DFT results

Formula; Space group; Theory; Result
tetragonal Ir4Mg; I4/m, no. 87; DFT-r2SCAN; "average QTAIM atomic volume of Mg 4.6 Å^3; average QTAIM atomic volume of Ir 16.9 Å^3"
rhombohedral Sn2Au4Y; R-3m, no. 166; DFT-r2SCAN; "average QTAIM atomic volume of Y 15.4 Å^3; average QTAIM atomic volume of Au 25.1 Å^3; average QTAIM atomic volume of Sn 19.3 Å^3"
monoclinic PtMnO4; P21/c, no. 14; r2SCAN+U; "average QTAIM atomic volume of Mn 6.7 Å^3; average QTAIM atomic volume of Pt 12.1 Å^3; average QTAIM atomic volume of O 10.3 Å^3"
monoclinic PdAg2BaF6; C2/m, no. 12; DFT-r2SCAN; "average QTAIM atomic volume of Ag 18.7 Å^3; average QTAIM atomic volume of Ba 23.7 Å^3; average QTAIM atomic volume of Pd 18.7 Å^3; average QTAIM atomic volume of F 13.4 Å^3"
Ba2PdGa3; Pmm2; DFT-r2SCAN; "average QTAIM atomic volume of Ba 29.0 Å^3; average QTAIM atomic volume of Pd 29.4 Å^3; average QTAIM atomic volume of Ga 26.9 Å^3"
monoclinic KNi3P3O11; P21/c, no. 14; r2SCAN+U; "average QTAIM atomic volume of K 17.8 Å^3; average QTAIM atomic volume of Ni 8.9 Å^3; average QTAIM atomic volume of P 2.9 Å^3; average QTAIM atomic volume of O 13.5 Å^3"
monoclinic InSiSe3; C2/m, no. 12; r2SCAN+rVV10; "average QTAIM atomic volume of In 19.5 Å^3; average QTAIM atomic volume of Si 9.4 Å^3; average QTAIM atomic volume of Se 32.6 Å^3"
Cu5ZnIn2; P4/mmm; DFT-r2SCAN; "average QTAIM atomic volume of Cu 13.3 Å^3; average QTAIM atomic volume of Zn 13.3 Å^3; average QTAIM atomic volume of In 16.6 Å^3"
rhombohedral ThOBr; R-3m, no. 166; r2SCAN+rVV10; "average QTAIM atomic volume of Th 21.3 Å^3; average QTAIM atomic volume of O 12.3 Å^3; average QTAIM atomic volume of Br 36.2 Å^3"
monoclinic NiTa2Si2; C2/m, no. 12; DFT-r2SCAN; "average QTAIM atomic volume of Ta 14.3 Å^3; average QTAIM atomic volume of Ni 12.8 Å^3; average QTAIM atomic volume of Si 14.2 Å^3"
Ga2GeBr8; C2/m; r2SCAN+rVV10; "average QTAIM atomic volume of Ga 12.6 Å^3; average QTAIM atomic volume of Ge 17.8 Å^3; average QTAIM atomic volume of Br 37.8 Å^3"
triclinic C26H34N2O4; P1, no. 1; r2SCAN+rVV10; "average QTAIM atomic volume of C 9.6 Å^3; average QTAIM atomic volume of H 6.7 Å^3; average QTAIM atomic volume of O 13.7 Å^3; average QTAIM atomic volume of N 9.3 Å^3"
Nb12VAl3; Pmmm; DFT-r2SCAN; "average QTAIM atomic volume of Nb 18.0 Å^3; average QTAIM atomic volume of V 14.2 Å^3; average QTAIM atomic volume of Al 15.8 Å^3"
triclinic C10H12N2O3S; P-1, no. 2; r2SCAN+rVV10; "average QTAIM atomic volume of C 9.5 Å^3; average QTAIM atomic volume of H 6.1 Å^3; average QTAIM atomic volume of O 15.2 Å^3; average QTAIM atomic volume of N 10.2 Å^3; average QTAIM atomic volume of S 30.4 Å^3"
rhombohedral Y4Te3Se; R-3m, no. 166; r2SCAN+rVV10; "average QTAIM atomic volume of Y 17.0 Å^3; average QTAIM atomic volume of Te 40.2 Å^3; average QTAIM atomic volume of Se 32.1 Å^3"
hexagonal SnIn5Ba5; P-6m2, no. 187; DFT-r2SCAN; "average QTAIM atomic volume of Ba 32.6 Å^3; average QTAIM atomic volume of In 34.0 Å^3; average QTAIM atomic volume of Sn 67.7 Å^3"